DFT results

With r2SCAN+rVV10, we obtain for ZrSc2Ir6Co3 (space group C2/m, no. 12) a density of states within about 0.4 eV of the Fermi level of 0.869 states/eV per atom, a spin polarisation near the Fermi level of -10.66 % and a largest spin moment on one atom of 2.029 μB.
With HSE06 hybrid DFT, we obtain for Be2Si2As3P (space group Pm, no. 6) a computed band gap of 1.1 eV.
With HSE06 hybrid DFT, we obtain for BeHgZn2S4 (space group R3m) a computed band gap of 2.1 eV.
With HSE06 hybrid DFT, we obtain for the (10-10) surface of Sc3Pt2Sn3 (space group P-62m) (12.8 Å film) a density of states within about 0.2 eV of the Fermi level of 0.403 states/eV per atom.
With r2SCAN meta-GGA, we obtain for the (100) surface of IrBiS (space group Pca21) (12.3 Å film) a surface energy of 1.0 J/m².
Calculations on the (110) Fr2KAlCl6 surface (space group Fm-3m, no. 225) (11.2 Å film) with r2SCAN meta-GGA yield a surface energy of 0.2 J/m².
Calculations on a (010) film of WIrRh (about 9 Å thick (on the ordered crystal's own axes), with Co for the outermost Ir) with HSE06 hybrid DFT yield a computed band gap of 0.0 eV.
With PET-OMAD-S (machine-learned potential), we obtain for Si substituting for P (next to 1 La, 2 Sc and 3 Y) in LaY2ScP4 (space group P2/m) (1 in 16) a substitution energy of 2.3 eV.
Calculations on a substitutional bromine impurity at the sulfur site (Br_S) in Ac2SH4 (space group R-3m, no. 166) (1 in 7) with HSE06 hybrid DFT yield a computed widest gap near the Fermi level of 3.505 eV and a computed gap between filled and empty levels of 0.000 eV.
Calculations on the (10-11) BaCa2P2 surface (space group P-3m1, no. 164) (14.5 Å film) with HSE06 hybrid DFT yield an ionization potential of 3.6 eV.
With HSE06 hybrid DFT, we obtain for the (001) surface of Au2Cu (space group I4/mmm) (21.9 Å film) a computed band gap of 0.0 eV.
Calculations on a substitutional gallium impurity at the germanium site (Ga_Ge) in stannite Cu2ZnGeTe4 (1 in 5) with r2SCAN meta-GGA yield a lattice constant a of 6.017 Å, a lattice constant c of 11.98 Å, a mean distance from the doped site to its 4 nearest neighbours of 2.636 Å and a change in volume per atom of -0.487 %.
With r2SCAN meta-GGA, we obtain for the (11-20) surface of FeCoPtNi (space group R3m) (5.2 Å film) a density of states within about 0.2 eV of the Fermi level of 0.852 states/eV per atom, a spin polarisation near the Fermi level of -51.17 % and a largest spin moment on one atom of 3.284 μB.
With BLYP, we obtain for the (010) BaLaAgS3 surface (space group P21/m, no. 11) (6.4 Å film) an ionization potential of 3.8 eV.
Calculations on a neutral native molybdenum interstitial (Mo_i) in Ta2Nb2MoP5 (space group P-6m2, no. 187) (30-atom cell, from the pure elements) with SevenNet-l3i5 (machine-learned potential) yield a formation energy of 5.6 eV.
With DFT (PBEsol), we obtain for a (110) film of MgTi2Mo (about 9 Å thick (on the ordered crystal's own axes), with Cd for the outermost Mg) a density of states within about 0.2 eV of the Fermi level of 1.226 states/eV per atom.